When ordered Sc₀.₂₅Ga₀.₅Al₀.₂₅N (P2/m) is calculated with HSE06 (remark: doubtful), the hole mass (harmonic mean over directions) is 0.571 m_e. When CdSrBaSb₂ (Cm) is calculated with PBEsol, the hole mass (harmonic mean over directions) is 0.219 m_e, the shear modulus (Hill average) is 18.41 GPa, the Young's modulus (Hill average) is 46.65 GPa, the highest zone-centre vibration of the computed cell is 147.0 cm⁻¹, the energy of mixing from Ba2CdSb2 and Sr2CdSb2 in the Cmc21 structure is 4.422 meV/atom and the Poisson's ratio (Hill average) is 0.267. When Li₂CsSb (Amm2) is calculated with WC (remark: doubtful), the hole mass (harmonic mean over directions) is 0.366 m_e. When PdRbKH₂ (Cmcm) is calculated with LDA, the hole mass (harmonic mean over directions) is 1.501 m_e. We ran PBEsol on Ba2ScNaO4 (P4/mmm) (remark: doubtful) and found that its hole mass (harmonic mean over directions) is 0.809 m_e. When ordered Mg₀.₂Cd₀.₈Se (I4̄) is calculated with LDA, the hole mass (harmonic mean over directions) is 0.176 m_e. When KRbCs₂ClF₃ (Pm) is calculated with PBEsol+D3(BJ) (remark: doubtful), the hole mass (harmonic mean over directions) is 2.140 m_e. When AlTlBeSe₄ (I4̄) is calculated with LDA, the hole mass (harmonic mean over directions) is 0.244 m_e. When ordered Ba₀.₅Sr₀.₅CaZnTe₃ (Amm2) is calculated with LDA, the hole mass (harmonic mean over directions) is 0.295 m_e. When HfPtO4 (I41md) is calculated with SG4, the hole mass (harmonic mean over directions) is 1.541 m_e, the shear modulus (Hill average) is 81.61 GPa, the Young's modulus (Hill average) is 219.8 GPa, the elastic constant C11 is 457.4 GPa and the elastic constant C12 is 24.40 GPa. When ordered Sc₀.₄Ga₀.₂Al₀.₄N (R3̄m) is calculated with PBEsol, the hole mass (harmonic mean over directions) is 0.595 m_e, the shear modulus (Hill average) is 162.5 GPa, the Young's modulus (Hill average) is 394.9 GPa, the elastic constant C11 is 471.7 GPa and the elastic constant C12 is 126.6 GPa. We ran r2SCAN+rVV10 on Ca2SiGe3O10 (P-1) and found that its hole mass (harmonic mean over directions) is 2.609 m_e and its energy of mixing from CaGe2O5 and CaSi2O5 in the C2/c structure is 25.68 meV/atom.